According to PBE+D3(BJ), Ge5SiP6 in Cm (remark: doubtful: the gap is so narrow that the bands may be inverted) has a hole mass (harmonic mean over directions) of 0.252 m_e.
According to r²SCAN+D3(BJ), orthorhombic BPO4 in I222, orthorhombic (remark: doubtful: it includes the strain energy of another functional's geometry) has an energy of formation of -2.19 eV/atom.
At the PBEsol level, Hf2GeSiO8 in I-4 shows a lattice constant a of 4.773 Å, a lattice constant c of 10.41 Å, a density of 8.199 g/cm³ and a mean distance to the nearest neighbour of 1.783 Å.
At the PBEsol level, rhombohedral Bi2NiAlO6 in R3, rhombohedral shows an energy of formation of -1.58 eV/atom.
At the PET-MAD-S 1.6 (machine-learned potential) level, tetragonal V2Se5 in I4/mmm, tetragonal (4 GPa) shows a volume of 31.0 Å³/atom.
According to PBE, cubic Co3TlN in Pm-3m, cubic (AFM, alternating (111) planes) has a net moment of 0.00 μB/atom.
According to PBE, monoclinic Lu4Fe3B6 in C2/m, monoclinic has an energy of formation of -0.44 eV/atom.
According to PBEsol, monoclinic TaNb3C4 in C2/m, monoclinic has a volume of 11.0 Å³/atom.
At the GFN1-xTB (tight binding) level, orthorhombic WMo3Se8 in Pmm2, orthorhombic ((010) in-plane biaxial strain of -2.4%) (remark: doubtful: it relaxed to a cell whose proportions differ from the given one's by over 8%) shows a theoretical smallest direct gap of 1.169 eV.
According to PBE, orthorhombic Ga3PNSb in Imm2, orthorhombic has an energy of formation of -0.03 eV/atom.
At the r²SCAN level, tetragonal Na2SrV2O7 in I4/mmm, tetragonal shows a largest spin moment on one atom of 0.000 μB.
At the r²SCAN+D3(BJ) level, rhombohedral Al2PAs in R3m, rhombohedral shows an energy of formation of -0.66 eV/atom.
At the r²SCAN level, orthorhombic CrAsO4F in Pnma, orthorhombic shows a largest spin moment on one atom of 2.100 μB.
According to AM05, NbP in I41md has a volume of 15.4 Å³/atom.
According to LAK, perovskite MgGeO3 in Pnma (+0.5% biaxial strain in the (001) plane) has a mean electron mass of 0.40 m_e.
According to GFN1-xTB (tight binding), orthorhombic Sn2GeSi in Pmm2, orthorhombic ((001) in-plane biaxial strain of -1.5%) has an energy relative to the unstrained cell of 3.074 meV/atom and a mean in-plane stress, positive in tension of -1.139 GPa.